FeNi8Cu2 (C2/m, No. 12) by MACE-MPA-0 (machine-learned potential) → lowest optical phonon at the zone centre (negative if imaginary) 135.3 cm⁻¹
MgPd4Ag4 (I4/mmm, No. 139), (110) biaxial strain, ε = +3% by DFT (r2SCAN) → volume 16 Å³ per atom
NaNbWO6 (P-421m), -1% biaxial strain in the (001) plane by hybrid DFT (HSE06) → theoretical band gap 3.9 eV
MnFeCoPd (I-4m2, No. 119) by DFT (PBEsol) (remark: not the ground state) → formation energy 0.1 eV per atom
HfSnS2Te2 (P-3m1) by r2SCAN-L (remark: doubtful: it includes the strain energy of another functional's geometry) → formation energy -0.7 eV per atom
PtN2 (Pa-3) by mTASK → hole mass (harmonic mean over directions) 0.245 m_e
YSc3Sb3Te (Immm, No. 71), Immm configuration, 42% heteroatomic pairs by DFT (r2SCAN) → volume 27 Å³ per atom
GeP2O6F2 (P-3, No. 147) by HSE06+D3(BJ) → theoretical smallest direct gap 7.480 eV
Mg3HgS2Se2 (R3m) by DFT (PBEsol) → theoretical band gap 1.1 eV
SrMgYTaO6 (F-43m, No. 216), keeping the BaMgYTaO6 lattice by DFT (r2SCAN) → electron effective mass 0.93 electron masses
SnSeO (P3m1, No. 156) by HSE06+D3(BJ) → theoretical band gap 0.0 eV
MgP2O6 (P-31m) by MACE-MPA-0 (machine-learned potential) → bulk modulus 164 GPa